First-principles data

crystal; system; theory; remark; polarization reversal barrier [meV per formula unit]
polar orthorhombic (Pca21) HfO2 with Er on 6.25% of the cation sites and compensating vacancies on 1.56% of the O sites; (001) film at -2% biaxial strain, one quasi-random Hf30Er2O63 cell, lowest unconstrained path found for polarization reversal in 32 formula units; PBEsol; "not checked against measurements; the path passes a structure below both polar states"; 27.8
polar orthorhombic (Pca21) HfO2 with La on 6.25% of the cation sites and Ta on 6.25% of the cation sites; (001) film at 0% biaxial strain, one quasi-random Hf28La2Ta2O64 cell, lowest unconstrained path found for polarization reversal in 32 formula units; r2SCAN+rVV10; not checked against measurements; 39.6